With DFT (LDA), we obtain for NiAuSn2 in Pmmn a density of states within about 0.2 eV of the Fermi level of 0.435 states/eV per atom.
With DFT (LDA), we obtain for a pyrite-type iron ditelluride(001) slab (film thickness 6.2 Å) an electron affinity of 4.72 eV.
Calculations on a bromine dopant on a tellurium site (Br_{Te}) (site 2 of 2) in Pd13Te3 in #227 (1-in-6 replacement) with r2SCAN+SOC yield a density of states within about 0.4 eV of the Fermi level of 0.600 states/eV per atom.
With PBEsol+U, we obtain for a film, in (100) orientation, of La2Rh2Pd (around 9 Å in thickness, indices relative to the ordered structure's axes) a work function of 3.16 eV.